[rVV10] V2Te9 in C2/c, neutral F interstitial, 44-atom cell: density of states within about 0.4 eV of the Fermi energy = 0.457 states/eV per atom, spin polarisation of the electronic states near the Fermi level = 5.32 %, maximum spin magnetic moment on a single atom = 1.163 μ_B
[DFT (LDA)] Ag4InSnSb2 in Pmm2: density of states within about 0.4 eV of the Fermi energy = 0.378 states/eV per atom
[DFT (PBEsol)] MoRu6Co3 in P3m1, Au substituting for Ru (site 4 of 6), 16.7% Au: density of states within about 0.4 eV of the Fermi energy = 1.074 states/eV per atom, spin polarisation of the electronic states near the Fermi level = -7.02 %, total spin moment ms of the cell = 3.541 μ_B, maximum spin magnetic moment on a single atom = 1.439 μ_B
[hybrid DFT (HSE06)] YbAl2Ge2 in P-3m1: density of states within about 0.4 eV of the Fermi energy = 0.113 states/eV per atom